Computed values

We ran DFT-PBEsol on ordered Sn0.25Ge0.75O2 (P2, #3) and found that its lattice constant a is 4.444 Å, its lattice constant b is 5.444 Å, its lattice constant c is 4.911 Å, its density is 6.495 g/cm³, its mean distance to the nearest neighbour is 1.886 Å and its β of the conventional cell is 91.37 °.

We ran DFT-PBEsol on Ga2InP2As (Imm2, #44) and found that its lattice constant a is 3.978 Å, its lattice constant b is 12.01 Å, its lattice constant c is 5.664 Å, its density is 4.801 g/cm³, its mean distance to the nearest neighbour is 2.403 Å and its shortest distance between two atoms is 2.357 Å.

We ran DFT-PBEsol on GeSb (Fm-3m, #225) and found that its lattice constant a is 5.721 Å, its density is 6.895 g/cm³, its mean distance to the nearest neighbour is 2.861 Å and its shortest distance between two atoms is 2.861 Å.

When cobalt replacing nickel in perovskite KNiF3 (1/6 substitution) is calculated with DFT-PBE, the lattice constant a is 4.062 Å, the mean distance from the doped site to its 6 nearest neighbours is 2.035 Å and the change in volume per atom is 0.545 %.